Calculated properties

* Fe3O10V2 (P-1, no. 2), element: Fe: r2SCAN, calibrated isomer shift of ⁵⁷Fe 0.36 mm/s